When NH4InBr4 in No. 88 is calculated with r2SCAN+rVV10, the average electron effective mass is 0.50 m_0.
We ran r2SCAN+rVV10 on BN2H7 in No. 60 and found that its average electron effective mass is 0.75 m_0.